With r2SCAN ΔSCF, we obtain for a substitutional nitrogen impurity at the sulfur site (N_S) in zincblende ZnS in F-43m (charge -1, atom: Zn with 1 N at 1.95 Å and 3 S at 2.42 Å, 2.0 Å from the defect) (remark: such values missed their lab check, which had only other elements) a Zn 2p core-level binding energy shift from the defect-free crystal of -0.87 eV, an initial-state component of the zinc 2p XPS chemical shift, referenced to the defect-free host of -0.94 eV and a ΔEB(Zn 2p) due to final-state effects (vs. the pristine host) of 0.07 eV. With B3LYP-D4/C-PCM with no outer waters, we obtain for aqueous [Mn(NO3)2(H2O)4] (pentagonal bipyramidal, sextet, ligand bound by 3 O; ligand, in any protonation state: nitrate) a largest harmonic wavenumber of 3834 cm^-1. Calculations on gaseous RuO2 (name: ruthenium dioxide) with binary-encounter-Bethe (BEB) theory on G0W0 levels//ωB97X-D3(BJ) (remark: not checked against measurements) yield a total cross section for ionization by electron impact at 12 eV of 0.331 Å², a total cross section for ionization by electron impact at 15 eV of 1.29 Å², a total cross section for ionization by electron impact at 20 eV of 3.16 Å², a total cross section for ionization by electron impact at 30 eV of 5.63 Å², a total cross section for ionization by electron impact at 50 eV of 7.84 Å² and a total cross section for ionization by electron impact at 70 eV of 8.54 Å². Calculations on the oxidation of the Si–Ge bond in SiH(GeH3)(OH)-GeH3 (a cluster model of SiGe) by aqueous H2O2 in the presence of F⁻ (3 more explicit waters, c(etchant) = 1 mol/L, etchant preassembled, oxidation in multiple steps) with ωB97M-V/SMD//B3LYP-D4 (remark: this method missed its lab check; ωB97M-V's barriers for Ge and SiGe are far above those from measured etch rates) yield an electronic part (gas phase) of the Gibbs activation barrier at 25 °C of -51.8 kJ/mol, a continuum solvation term of the activation Gibbs energy ΔG‡ at 25 °C of 69.3 kJ/mol, a ZPE contribution to ΔG‡ at 25 °C of -3.8 kJ/mol, a thermal enthalpy correction to ΔG‡ (excluding ZPE) at 25 °C of 0.1 kJ/mol and a −TΔS contribution to ΔG‡ at 25 °C of 53.8 kJ/mol. Calculations on the transition state for the gas-phase ligand-exchange reaction Nb(CH3)3Cl2 + Zn(C2H5)2 → Nb(C2H5)(CH3)2Cl2 + Zn(C2H5)(CH3) (reaction path with spin multiplicity 1) with ωB97X-D3(BJ) yield an imaginary frequency magnitude of 53 cm^-1, an additional inter-reactant Nb–Zn bond distance of 2.79 Å, a MBO(Nb–Zn) for the additional bond between reactants 1 and 2 of 0.16, an additional inter-reactant Nb–H bond distance of 2.34 Å, a MBO(Nb–H) for the additional bond between reactants 1 and 2 of 0.12 and an additional inter-reactant Cl–Zn bond distance of 2.30 Å. With DD-r2SCAN, we obtain for a substitutional molybdenum impurity at the silicon site (Mo_Si) in 3C-SiC in F-43m (spin state with total moment 0 μB for defect charge +2 and 1 μB for defect charge +1) a charge-state transition level (2+/+) referenced to the VBM of 0.72 eV and a charge-state transition level (2+/+) under the CBM of 1.88 eV. With r2SCAN-D4/SMD//B3LYP-D4, we obtain for the aqueous cleavage of the Ti-N bond of Ti(OOH)(OH)2-NHTi(OH)3 (a cluster model of titanium nitride in peroxide) by HO2⁻ (keeping its O-O bond) (3 further explicit waters, etchant at 1 mol/L, a path on which the metal first binds the new group) (remark: this method missed its lab check; the metal has fewer neighbors than in many solids, so may react far more easily than its film; the metal may hold too few waters; ωB97M-V's barriers on metals are below measured ones; forms with a further bridge, which can be much lower, were left out) a Δ‡G at 25 °C (greatest increase from the reactants or any preceding local minimum) of 37.7 kJ/mol and a common logarithm of the transition-state theory (TST) rate per bond per second in 1 molar etchant at 25 °C of 6.2. With r2SCAN, we obtain for an O atom (bonded to 1 In, 1 Ga and 2 Zn; 3.90 Å from the defect) at an O vacancy (charge 0; the missing O was bonded to 1 In, 1 Ga and 1 Zn; nearest metals Ga at 1.5 Å, In at 1.8 Å, Zn at 2.5 Å, Ga at 3.3 Å and Ga at 3.5 Å) in amorphous phase of In-Ga-Zn-O with 1:4:1 cation stoichiometry (remark: not checked against measurements; a learned potential made the glass; with the core hole its sign may differ) an initial-state ΔBE(O 1s) vs. the O mean in the defect-free film of 0.04 eV and an initial-state chemical shift of the O 1s XPS binding energy from the same atom's defect-free value of -0.09 eV.